- OH-terminated α-cristobalite SiO$_2$(101) with 4.9 single Si-OH groups per nm², band of the antisymmetric C-H stretch of CH3 bonded to Al (8 modes per cell) at the reacting site after the step O-SiMe3* + Al2Me6 → O-Al2Me5* + SiMe4 (earlier: SiMe3(NMe2) binds at O-H and loses NMe2 as HNMe2), 1.6 nm² supercell: GGA-PBEsol (remark: not checked against measurements; the product may have lower forms; rough, from few k-points) in-plane IR intensity per cell (x + y) 78 km/mol